HISS+SOC run on ditungsten boride [I4/mcm, tetragonal], at 3 GPa finished: electronic density of states near the Fermi level (within about 0.2 eV) = 0.376 states/eV per atom
PBEsol run on intermetallic YHfZr6Cu4 [I4mm, tetragonal] finished: elastic stiffness constant C33 = 152.0 GPa, elastic stiffness constant C44 = 62.06 GPa, Poisson's ratio νH in the Hill approximation = 0.307, isotropic aggregate VP = 4.751 km s⁻¹, transverse acoustic velocity vT in polycrystalline form = 2.507 km s⁻¹, Debye temperature from elastic wave velocities = 312.3 K
PBEsol run on PtCu5In4 [P3m1] (remark: doubtful) finished: electronic density of states near the Fermi level (within about 0.2 eV) = 0.418 states/eV per atom
PBEsol run on 8H-SiC [P63mc], +5.4% shear strain between [11-20] and [1-100] finished: onset of the high-absorption region (α ≥ 10/μm) = 4.468 eV, optical reflectivity at a wavelength of 589 nm = 23.02 %, refractive index at 589 nm = 2.844, extinction coefficient k at 589 nm = 0.000, refractive index at 193 nm = 3.942, extinction coefficient k at 193 nm = 2.236 [experimental value: unstrained SiC (wurtzite, P63mc): refractive index 2.648 (at 589.5 nm)]